Computed values

Q: What does rigid-ion Morse (force field) give for Li2SnO3 in Cmmm (-1.2% strain applied along the [100] axis)?
A: The lowest zone-centre optic mode frequency (negative when imaginary) is 164.8 1/cm.